Computed values

In2Ga2Al2SbAs5 (C2) was studied in revPBE+D3(BJ) (remark: doubtful: it includes the strain energy of another functional's geometry), where its formation enthalpy equals -0.18 eV/atom.

Within PBE+D3(BJ), Ga6SeS5 (Cm) is found to have a unit-cell edge length a of 15.64 Å, a length of lattice vector b of 3.646 Å, a c lattice constant of 11.44 Å, a theoretical density of 4.083 g cm⁻³, a mean nearest-neighbour (NN) spacing of 2.369 Å and an angle between the a and c axes of the conventional cell of 124.9 degrees.

cubic TiNb₃Li₄ (Im3̄m, #229) was studied in GGA-PBEsol, where its volume equals 14.8 Å^3/atom.

The (110) surface of YPbPS (P4/mmm) (11.6 Å film) was studied in GGA-PBE, where its mean nearest-neighbour (NN) spacing equals 2.810 Å, its geometric slab thickness excluding atomic radii equals 8.849 Å and its separation of the closest pair of atoms equals 2.698 Å.

trigonal Cd₂STe (P3m1, #156) was studied in PET-OMat-S+D3(BJ) (machine-learned potential), where its C44 equals 9.31 GPa, its isotropic Poisson ratio (VRH) equals 0.383, its polycrystalline longitudinal sound velocity equals 3.422 km/s, its shear sound speed (polycrystalline) equals 1.489 km/s and its elastic Debye temperature θD equals 161.6 K.

Within GGA-PBE, Si substituting for Sb (Si_Sb) (next to 1 Cu and 3 Mg) in trigonal SrMgCuSb₂ (P3m1, #156) (1 of 12 replaced) (remark: doubtful: it includes the strain energy of another functional's geometry) is found to have an energy of substitution of 1.38 eV.

The (110) surface of InAlGaAs3 (C2221) (16.5 Å film) was studied in GGA-PBE, where its EA equals 4.21 eV.

An isolated sheet of orthorhombic MnSnH₃ (Cmcm, #63) (1-layer slab) was studied in LDA, where its cleavage energy equals 0.34 J/m2.